Calculated properties

- InAlN2 (Pm), Si substituting for N (site 3 of 8), 1 in 16: MGGAC net spin moment of the cell 1.002 μB, largest spin moment on one atom 0.208 μB
- GdAlO3 perovskite, Ni on the Al site (Ni_Al), substituted fraction x = 1/8: r²SCAN net spin moment of the cell 57 μB, largest spin moment on one atom 6.928 μB
- Cu2PtC6N8H6 (P-3m1, #164), neutral Cu monovacancy (V_Cu), 69-site supercell: r²SCAN net spin moment of the cell 1 μB, largest spin moment on one atom 0.193 μB
- ScNi2AsO6 (R3, #146), Cd on the Sc site (Cd_Sc), substituted fraction x = 1/4: revTPSS net spin moment of the cell 1 μB, largest spin moment on one atom 1.514 μB
- Mg3Zn3S2Te4 (P1, #1), Cu on the Mg site (Cu_Mg) (next to 2 S and 2 Te), substituted fraction x = 1/9: r²SCAN net spin moment of the cell 1 μB, largest spin moment on one atom 0.233 μB
- AgCuCdSiTe4 (I-4, #82), Ga on the Cd site (Ga_Cd), substituted fraction x = 1/5: r2SCAN+D4 (remark: doubtful) net spin moment of the cell 0.250 μB, largest spin moment on one atom 0.045 μB
- LiV3O8 (P21/m, #11), neutral O monovacancy (v_O) (site 5 of 8), 48-site supercell: r2SCAN+D3(BJ)-ATM net spin moment of the cell 2 μB, largest spin moment on one atom 0.366 μB
- RbKZnGe (Amm2), Sr substituting for K, 1 in 8: r²SCAN (remark: doubtful) net spin moment of the cell 0.000 μB, largest spin moment on one atom 0.000 μB
- Bi2SSeI2, Te on the I site (Te_I) (site 2 of 2) in a sheet, substituted fraction x = 1/12: r²SCAN net spin moment of the cell 1 μB, largest spin moment on one atom 0.360 μB
- gamma-TeO2, P on the O site (P_O) (next to 1 Te), 6.25% P doping: WC net spin moment of the cell 1 μB, largest spin moment on one atom 0.301 μB
- Hf2ZrSnSe8 (P3m1, #156), Al on the Sn site (Al_Sn), substituted fraction x = 1/4: r2SCAN+D3(BJ) (remark: doubtful: the moment doesn't fit the electron count, so bands are partly filled on this k-mesh) net spin moment of the cell 0.764 μB, largest spin moment on one atom 0.089 μB
- US2O9 (P-1, #2), P on the O site (P_O) (site 1 of 9), substituted fraction x = 1/18: PBEsol net spin moment of the cell 1 μB, largest spin moment on one atom 0.287 μB